Calculated properties

compound  symmetry  case  theory  remark  result
PaPd3Se4  P42/mmc, No. 131  -  r2SCAN+rVV10  -  cell volume per atom 21.1 Å^3/atom
Cu4NaS4(10-13)  P-3m1, No. 164  -  GGA-PBE  -  surface energy σ 0.32 J/m²
GaSb: GaSb with 2 Si added, and 1 Ga and 2 Sb removed, in charge state −2, structure d56650  -  -  r²SCAN  -  ΔE vs. initial structure -1.08 eV
MnDySi  Pnma, No. 62  spin polarisation off  r²SCAN  -  formation energy from the elements -0.27 eV/atom
CrB-type RhTh(111)  -  -  r2SCAN+rVV10  -  surface energy σ 1.45 J/m²
Sc2CBr2  R-3m, No. 166  -  HSE  -  calculated electronic band gap 1.51 eV
Ca3Al2Si3O12  Ia-3d  -  r2SCAN+rVV10  -  magnetic moment per atom 0.00 μB per atom
Y3Si5/Si junction with Lu-first stacking and a doping level of 3 × 10²⁰/cm³  -  -  GGA-PBEsol  -  work of separation 2.76 J/m²; depth of the Fermi level in the slab's own bands 0.015 eV
GaAlS3  P-3m1  -  r²SCAN  -  calculated E_g (direct) 2.34 eV
CuSe(0001)  P-3m1, No. 164  -  r²SCAN  -  surface energy σ 0.07 J/m²
Pd grown at 0.3 ML/s on Pd(100) held at 370 K  -  -  GGA-PBE  -  terrace migration energy E_m 0.730 eV; energy barrier for descending a step 0.856 eV
PtBaSi3  I4mm, No. 107  -  r²SCAN  -  formation energy from the elements -0.64 eV/atom
InAs–GaAs alloy (47% GaAs) doped with Zn to 10^18.5 cm⁻³, grown at 850 °C, anion share 0.2 and a hydrogen partial pressure of 10^−1 bar, with a post-growth anneal at 400 °C  -  -  VASP (PBEsol)  in holes, at the solubility limit  base-10 logarithm of the doping limit per cm³ 20.46
HfBaN2  P4/nmm, No. 129  -  r²SCAN  -  mass per unit volume 7.97 g/cm³; energy relative to competing phases -115 meV atom⁻¹; atomization energy per atom 6.07 eV/atom
RhLi(0001)  P-6m2, No. 187  -  r²SCAN  -  work function Φ 2.35 eV
magnesium-doped GaN with a dopant concentration of 10^15 cm⁻³, annealed at 780 °C after growth at 780 °C, an anion share of 1 and a hydrogen partial pressure of 10^0 bar  -  -  VASP (PBEsol with hybrid band edges)  hydrogen from H2 or its compound with the anion, whichever gives it the lower chemical potential  acceptor level E_A 0.529 eV
SrSi4O9  P-6c2, No. 188  -  r²SCAN  -  formation energy from the elements -3.08 eV/atom
Si: silicon with 2 As added and 3 Si removed, structure 7ac910  -  -  Ours   (PBEsol)  -  ΔE vs. initial structure 0.55 eV
normal spinel In2MgS4  -  -  r2SCAN+rVV10  -  formation energy from the elements -1.05 eV/atom
threefold vacancy beside La and Y in HfO2 at Δμ(O) = −4 eV  -  -  VASP (PBEsol, Makov-Payne)  -  thermal ionisation energy of the first trapped electron 1.01 eV; vertical excitation energy of the first trapped electron to the conduction band edge 1.86 eV; effective U 0.950 eV; binding energy E_b 1.74 eV
Ca5Pd2Bi  I4/mcm  -  r²SCAN  -  cell volume per atom 28.6 Å^3/atom
+2%-strained surface with Cl-Si-O-Si(NH)(O)-F dimer units  -  -  VASP (PBE, initial state)  -  ΔBE(O 1s) -0.38 eV; 2p core-level shift (CLS) of the right-hand silicon atom 1.77 eV
hexagonal InNi2  P63/mmc, No. 194  compare: mixture  PBEsol against the same mixture  -  energy above the competing phase assemblage at the GGA-PBEsol level 99 meV atom⁻¹
CsSn2Br5  I4/mcm  -  r2SCAN+rVV10  -  formation energy from the elements -1.18 eV/atom